Q: What does r²SCAN+rVV10 give for Zr4S5Te3 (Pm) (remark: doubtful: it includes the strain energy of another functional's geometry)?
A: The formation energy from the elements is -1.54 eV per atom.

Q: What does TPSS give for TiWSi4 (Amm2) (-2.4% biaxial strain in the (001) plane)?
A: The DOS near E_F (about ±0.2 eV) is 0.564 states/eV per atom and the average in-plane stress (tensile positive) is -6.920 GPa.

Task: estimate the LDA result for Ti3NbCo12 (Cmmm) (-1.5% biaxial strain in the (010) plane).
Answer: DOS near E_F (about ±0.4 eV) 1.265 states/eV per atom

Q: What does GFN1-xTB (tight binding) give for Pb3Se2Te (C2/m) (Immm order)?
A: The mean atomic volume is 27.3 Å³/atom.

Task: estimate the r2SCAN result for B-tantala.
Answer: electron effective mass m* 1.98 m_e

Q: What does Tersoff (force field) give for Ge3Si5 (Amm2) (-0.8% uniaxial strain along [010])?
A: The mean atomic volume is 20.9 Å³/atom.

Q: What does HSE06@PBE give for Zn2Hg2S3Se (Pmm2) (-0.8% uniaxial strain along [100])?
A: The computed band gap is 1.20 eV.

Task: estimate the r2SCAN result for YLuSi2O7 (C2).
Answer: mean atomic volume 12.8 Å³/atom

Task: estimate the MACE-MPA-0+D3(BJ) (machine-learned potential) result for trigonal selenium (+2% biaxial strain in the (0001) plane).
Answer: lowest zone-centre optic mode frequency (negative when imaginary) 79.66 cm-1

Task: estimate the LDA result for In2Ga2SSe3 (P3m1) (remark: doubtful: it includes the strain energy of another functional's geometry).
Answer: formation energy from the elements -0.52 eV per atom

Q: What does r2SCAN give for GeSiO4 (P2_1/c) (+2.25% uniaxial strain along [001])?
A: The harmonic mean of the directional hole effective masses is 1.336 m_e, the strain energy is 4.469 meV/atom and the tension-positive uniaxial stress is 7.841 GPa.

Task: estimate the PET-MAD-S 1.6 (machine-learned potential) result for a nanosheet of MoWTe4 (-1.5% biaxial strain in its plane).
Answer: strain energy 4.764 meV/atom and mean in-plane stress (σ_xx + σ_yy)/2 (negative in compression) -1.375 N/m

Task: estimate the LDA result for BaCaF2Cl2 (P4mm) (remark: without LO-TO splitting).
Answer: highest phonon wavenumber at q = 0 (without LO–TO splitting) 323 cm-1

Task: estimate the PBEsol result for KRbPt2O3 (R-3m) (remark: doubtful: the gap is so narrow that the bands may be crossed or inverted).
Answer: computed band gap 0.02 eV

Q: What does PBEsol0 give for YScIn2N4 (R-3m) (-4.5% uniaxial strain along [11-20])?
A: The computed band gap is 3.22 eV.

Q: What does PET-OMat-S (machine-learned potential) give for Sr2HfZrN4 (C2/m) (+4.5% uniaxial strain along [100])?
A: The mean atomic volume is 15.0 Å³/atom.

Q: What does SevenNet-l3i5 (machine-learned potential) give for Ru2GeSi (P2_1)?
A: The mean atomic volume is 14.1 Å³/atom.

Q: What does PBE give for HfWN2 (P-6m2)?
A: The lattice constant a is 2.966 Å, the lattice parameter c is 5.753 Å, the density ρ is 14.79 g/cm^3, the average nearest-neighbor distance is 2.195 Å, the minimum distance from N to its nearest neighbors is 2.152 Å and the longest N–neighbour distance in the first coordination sphere is 2.608 Å.

Q: What does LDA give for Mg4PdZn (C2/m) (+0.5% uniaxial strain along [010])?
A: The DOS near E_F (about ±0.2 eV) is 0.282 states/eV per atom.

Task: estimate the PBE result for SrPbTi2O6 (P4/mmm) (+1% biaxial strain in the (001) plane).
Answer: mean atomic volume 12.5 Å³/atom

Task: estimate the PBE result for CaFe3Al9 (R32).
Answer: magnetic moment 0.00 μB per atom

Q: What does LDA give for Pd2Cu3 (P4/mmm) (+3.38% shear strain between [110] and [001])?
A: The strain energy is 5.130 meV/atom and the shear stress is 3.897 GPa.

Q: What does PET-OMat-S (machine-learned potential) give for In2TeS (R-3m)?
A: The mean atomic volume is 26.9 Å³/atom.

Task: estimate the MACE-MPA-0+D3(BJ) (machine-learned potential) result for ZrS3 (P21/m) (remark: without LO-TO splitting).
Answer: highest phonon wavenumber at q = 0 (without LO–TO splitting) 491 cm-1
As measured, it has a highest zone-centre phonon of 527 cm⁻¹ (298 K, Ag mode, Raman).